We ran r2SCAN+rVV10 on the band of the twist of CH2 bonded to two C (mixed with the rock of CH3 bonded to C; one mode per cell) at the reacting site before the step O-Ru(EtCp)* + N2H4 → O-Ru(NHNH2)* + EtCpH (earlier: Ru(EtCp)(dmpd) binds at O-H and loses dmpd as Hdmpd; dmpd = 2,4-dimethylpentadienyl) on α-cristobalite SiO2(101) with 4.9 single silanols per nm² (1.6 nm² cell) (remark: not checked against measurements) and found that its infrared intensity (per cell, field normal to the surface) is 0.0 km/mol.

When the band of the symmetric Sn-H stretch of SnH3 bonded to Ge (one mode per cell) at the reacting site after the step SnH4(g) → SnH3* + H* (at neighbouring atoms of two dimers in one row (bare Ge and bare Ge)) on clean Si(001)-(2×1) surface (2.4 nm² cell) is calculated with DFT (PBEsol) (remark: not checked against measurements; the product may have lower forms), the infrared intensity (per cell, field normal to the surface) is 32 km/mol.

When the band of the bend of GeH bonded to three Si (2 modes per cell) at the reacting site after the step O-H* + MoO2Cl2 → O-MoO2Cl* + HCl on Si0.5Ge0.5(100) dimer row with OH on Si and H on Ge in every dimer, alternating side to side (1.2 nm² cell) is calculated with r2SCAN+rVV10 (remark: not checked against measurements; one random arrangement of the alloy; the product may have lower forms), the infrared intensity (per cell, field normal to the surface) is 0.3 km/mol.

We ran r2SCAN+rVV10 on the band of the antisymmetric N-H stretch of weakly hydrogen-bonded NH2 bonded to Si (5 modes per cell) at the reacting site before the step N-MoF5* + NH3 → N-MoF4(NH2)* + HF (earlier: MoF6 binds at N-H and loses F as HF; one surface proton had also moved) on β-Si3N4(0001) with 6.0 NH2 and 6.0 NH per nm² (1.5 nm² cell) (remark: not checked against measurements) and found that its infrared intensity (per cell, field normal to the surface) is 14 km/mol.

We ran rev-vdW-DF2 on the band of the antisymmetric N-H stretch of NH2 bonded to Mo and N (one mode per cell) at the reacting site after the step N2H4 → NHNH2* + H* (N2H4 dissociates at a bond to H) on Mo(110) with a (2×1) half-layer of O in threefold hollows (1.1 nm² cell) (remark: not checked against measurements; the product may have lower forms) and found that its infrared intensity (per cell, field normal to the surface) is 0.2 km/mol.

When the band of the antisymmetric C-H stretch of CH3 bonded to N (the higher in wavenumber of 2 such; 2 modes per cell) at the reacting site before the step O-H* + O-SiMe2(NMe2)* → (O)2SiMe2* + HNMe2 (earlier: SiMe2(NMe2)2 binds at O-H and loses NMe2 as HNMe2) on OH-terminated α-Al2O3(0001) with 15.3 bridging OH nm⁻² (1.4 nm² cell) is calculated with DFT (PBEsol) (remark: not checked against measurements; rough, from few k-points), the infrared intensity (per cell, summed over both in-plane directions) is 13 km/mol.

When the band of the Al-N stretch of NH bonded to Al and Mo (mixed with the Mo-N stretch of NH bonded to Al and Mo; one mode per cell) at the reacting site after the step N-H* + MoO2Cl2 → N-MoO2Cl* + HCl on (10-10) surface of AlN with one NH2 group bonded to each outermost aluminum and one hydrogen atom to each outermost nitrogen (0.9 nm² cell) is calculated with DFT (PBEsol) (remark: not checked against measurements; the product may have lower forms; rough, from few k-points), the infrared intensity (per cell, summed over both in-plane directions) is 170 km/mol.

We ran DFT (PBEsol) on the band of the O-H stretch of OH bonded to two Zn (mixed with the O-H stretch of OH bonded to Ga and In; one mode per cell) at the reacting site after the step O-H* + O-SiH3* → (O)2SiH2* + H2 (earlier: SiH3(NiPr2) binds at O-H and loses NiPr2 as HNiPr2) on a-InGaZnO4 with 6.9 surface OH sites per nm² (1.2 nm² cell) (remark: not checked against measurements; one small patch, and a learned potential made the glass; the product may have lower forms; rough, from few k-points) and found that its infrared intensity (per cell, summed over both in-plane directions) is 100 km/mol.

When the band of the skeletal bend at C bonded to O and W (mixed with the skeletal bend at W bonded to five C and four Ru; the higher in wavenumber of 2 such; 5 modes per cell) at the reacting site after the step W(CO)6 → W(CO)5* + CO* on Ru(0001) with no preadsorbed species (1.0 nm² cell) is calculated with rev-vdW-DF2 (remark: not checked against measurements; the product may have lower forms), the infrared intensity (per cell, field normal to the surface) is 21 km/mol.

We ran rev-vdW-DF2 on the band of the O-H stretch of OH bonded to Hf (one mode per cell) at the reacting site before the step O-H* + RuCp2 → O-Ru(C5H5)* + CpH on hydroxylated monoclinic HfO2(-111) slab carrying 2.3 bridging and 2.3 terminal OH groups per square nanometer (1.3 nm² cell) (remark: not checked against measurements) and found that its infrared intensity (per cell, field normal to the surface) is 9.3 km/mol.

We ran rev-vdW-DF2 on the band of the antisymmetric Zn-O stretch of O bonded to four Zn (8 modes per cell) on fluorinated wurtzite ZnO(10-10), with 11.9 F per nm² (1.3 nm² cell) (remark: not checked against measurements) and found that its infrared intensity (per cell, field normal to the surface) is 81 km/mol.

We ran DFT (PBEsol) on the band of the antisymmetric deformation of CH3 bonded to N (mixed with the antisymmetric deformation of CH3 bonded to C; scissor of CH2 bonded to C and N; 7 modes per cell) at the reacting site after the step Hf(NEtMe)4 → Hf(NEtMe)3* + NEtMe* on clean Ge(100)-p(2×2) with buckled dimers (1.3 nm² cell) (remark: not checked against measurements; another conformer than in r2SCAN+rVV10; the product may have lower forms; rough, from few k-points) and found that its infrared intensity (per cell, summed over both in-plane directions) is 170 km/mol.